{"compound": "Co2AgCu", "space_group": "I4/mmm", "system": "(100) surface, 3.6 Å film", "method": "vdW-DF", "remark": "doubtful", "work function [eV]": 4.14}
{"compound": "Hf2Ta2NbC5 (hafnium tantalum niobium carbide)", "space_group": "No. 139", "system": "(001)-oriented surface, film thickness 11.2 Å", "method": "DFT (r2SCAN)", "remark": "doubtful", "work function [eV]": 3.44}
{"compound": "ScGe3 (scandium germanide)", "space_group": "No. 63", "system": "(001)-oriented surface, film thickness 3.8 Å", "method": "DFT (PBEsol)", "work function [eV]": 4.04}
{"compound": "IrCoGa2 intermetallic", "space_group": "No. 123", "system": "(110)-oriented surface, film thickness 6.3 Å", "method": "HISS", "remark": "doubtful", "work function [eV]": 4.85}
{"compound": "ZrPt6Zn5 intermetallic", "space_group": "No. 65", "system": "(010)-oriented surface, film thickness 12.0 Å", "method": "r²SCAN+SOC", "work function [eV]": 4.78}
{"compound": "Pt3In8Ga intermetallic", "space_group": "No. 221", "system": "(111)-oriented surface, film thickness 11.1 Å", "method": "rev-vdW-DF2", "work function [eV]": 4.28}
{"compound": "Zr2AuGe2 (zirconium gold germanide)", "space_group": "No. 127", "system": "(100)-oriented surface, film thickness 3.4 Å", "method": "DFT (LDA)", "work function [eV]": 4.78}
{"compound": "TaAu4", "space_group": "I4/mmm", "system": "(110) surface, 4.1 Å film", "method": "r²SCAN+D3(BJ)", "work function [eV]": 4.93}
{"compound": "NiZnAl4 intermetallic", "space_group": "No. 141", "system": "(110)-oriented surface, film thickness 6.1 Å", "method": "DFT (PBEsol)", "work function [eV]": 4.56}
{"compound": "TiNb2Ru3", "space_group": "P-3m1", "system": "(10-10) surface, 15.2 Å film", "method": "DFT (r2SCAN)", "remark": "doubtful: the cells may differ in a second way, such as a distortion that only some of them made, so their differences needn't come from the stated change", "work function [eV]": 3.79}
{"compound": "Sr3Au2Ga4 intermetallic", "space_group": "No. 12", "system": "(010)-oriented surface, film thickness 9.0 Å", "method": "hybrid DFT (HSE06)", "work function [eV]": 3.27}
{"compound": "InAuZrTe3 (indium gold zirconium telluride)", "space_group": "No. 11", "system": "(010)-oriented surface, film thickness 6.1 Å", "method": "DFT (PBEsol)", "work function [eV]": 4.68}
{"compound": "Ti3Ru2", "space_group": "P4/mmm", "system": "(101) surface, 11.9 Å film", "method": "hybrid DFT (HSE06)", "work function [eV]": 3.69}
{"compound": "La3RuSn", "system": "(010) film, about 7 Å thick (on the ordered crystal's own axes), with Ce for the outermost La", "method": "DFT (PBEsol)", "work function [eV]": 2.66}
{"compound": "W2ReS3Se3", "space_group": "No. 8", "system": "nanosheet, 2 ML", "method": "r²SCAN+D3(BJ)", "remark": "doubtful", "work function [eV]": 3.79}
{"compound": "InSn3 intermetallic", "system": "(0001)-oriented slab, thickness ≈ 11 Å", "method": "DFT (r2SCAN)", "work function [eV]": 4.13}